Simulation summary

formula, method, shortest bond from adsorbate C to surface Ru [Å], shortest bond from adsorbate O to surface Ru [Å], longest C-C bond length within the adsorbate [Å], C-O bond length within the adsorbate [Å]
adsorbed CH2CHCCH2O on Ru(10-15), rev-vdW-DF2, 2.10, 2.06, 1.51, 1.43